| formula | system | functional | remark | thermochemical threshold at 0 K [eV] |
|---|---|---|---|---|
| gas-phase ion-pair formation e⁻ + Zr(OEt)2 → Zr(OEt)⁺ + OEt⁻ + e⁻ | - | ωB97M-V//ωB97X-D3(BJ) | not checked against measurements; a ground state's spin is unsure; spin-contaminated | 9.23 |
| the gas-phase dissociative ionization e⁻ + HfOBr2 → HfBr2⁺ + O + 2 e⁻ | - | PBE0-D3(BJ)//ωB97X-D3(BJ) | not checked against measurements | 14.52 |
| gas-phase dissociative electron attachment e⁻ + Ru(Me-amd)(CO)2 → Ru(Me-amd)(CO)⁻ + CO | Me-amd: N,N'-dimethylacetamidinato | B2GP-PLYP-D3(BJ)//ωB97X-D3(BJ) | not checked against measurements | 1.33 |
| gas-phase ion-pair formation e⁻ + GeCl3(OEt) → GeCl2(OEt)⁺ + Cl⁻ + e⁻ | - | ωB97M-V//ωB97X-D3(BJ) | not checked against measurements | 8.20 |
| gas-phase ion-pair dissociation e⁻ + IrBr(CO)3 → Ir(CO)3⁺ + Br⁻ + e⁻ | - | PBE0-D3(BJ)//ωB97X-D3(BJ) | not checked against measurements | 7.98 |
| dissociative ionization of gaseous TaH3 into TaH2 + H⁺ + 2 e⁻ by electron impact | - | r2SCAN-D4//ωB97X-D3(BJ) | not checked against measurements; a ground state's spin is unsure | 16.72 |
| gas-phase ion-pair formation e⁻ + IrCp(CO)(PH3) → IrCp(CO)⁻ + PH3⁺ + e⁻ | - | PBE0-D3(BJ)//ωB97X-D3(BJ) | not checked against measurements | 10.71 |
| reaction IrOBr2(g) + e⁻ → IrBr2(g) + O⁻(g) | - | r2SCAN-D4//ωB97X-D3(BJ) | not checked against measurements | 3.20 |
| gas-phase dissociative ionization e⁻ + NMe2Pr → (CH3)2NCHCH2CH3⁺ + H + 2 e⁻ | parent molecule: N,N-dimethylpropylamine | CCSD(T)//ωB97X-D3(BJ) | - | 8.93 |
| gas-phase dissociative ionization e⁻ + MoO(OMe)2 → Mo(OMe)2 + O⁺ + 2 e⁻ | - | r2SCAN-D4//ωB97X-D3(BJ) | not checked against measurements; a ground state's spin is unsure | 20.82 |
| reaction H2CN(g) + e⁻ → HCN(g) + H⁻(g) | parent molecule: methaniminyl radical | r2SCAN-D4//ωB97X-D3(BJ) | not checked against measurements | 0.70 |
| gas-phase dissociative electron attachment e⁻ + SnH3(OSiMe3) → SnH3⁻ + OSiMe3 | - | ωB97M-V//ωB97X-D3(BJ) | not checked against measurements | 2.17 |
| ICl2⁺ + Cl + 2e⁻ channel in electron ionization of gaseous ICl3 | - | r2SCAN-D4//ωB97X-D3(BJ) | not checked against measurements | 10.78 |
| CBr2⁻ formation by electron attachment to gas-phase CBr2I with loss of a neutral iodine atom | - | CCSD(T)//ωB97X-D3(BJ) | not checked against measurements | -0.28 |
| the gas-phase ion-pair formation e⁻ + ReO2Cl2 → ReO2Cl⁺ + Cl⁻ + e⁻ | - | B2GP-PLYP-D3(BJ)//ωB97X-D3(BJ) | not checked against measurements | 9.44 |
| dissociative ionization of gaseous BH2F into BH2 + F⁺ + 2 e⁻ by electron impact | - | ωB97M-V//ωB97X-D3(BJ) | not checked against measurements | 24.74 |